transition state of the gas-phase ligand exchange Ni(CH2CHCH2)Cp + SiF4 → NiCpF + SiF3CH2CHCH2, triplet-state reaction, step 1 out of 2 by ωB97X-D3(BJ) → distance between the Ni and C atoms whose bond is broken in the reaction 2.01 Å, Mayer bond order for the nickel–carbon bond that undergoes cleavage in the reaction 0.95, distance between the Si and F atoms whose bond is broken in the reaction 1.61 Å, Mayer bond order for the silicon–fluorine bond that undergoes cleavage in the reaction 1.00, r(Ni–F) for the bond made in the reaction 2.35 Å, Ni-F Mayer bond order (bond formed by the reaction) 0.11
the transition state of the gas-phase silylation Ni(CH2CHCH2)Cp + SiHCl3 → Ni(SiCl3)Cp + CH3CHCH2, triplet path by ωB97X-D3(BJ) → length of the breaking Ni–C bond 2.12 Å, Mayer bond order for the Ni-C bond being cleaved 1.30, length of the breaking H–Si bond 1.84 Å, Mayer bond order for the H-Si bond being cleaved 0.35, incipient Ni–Si bond distance 2.29 Å, Mayer bond order (MBO) of the Ni–Si bond being formed 0.63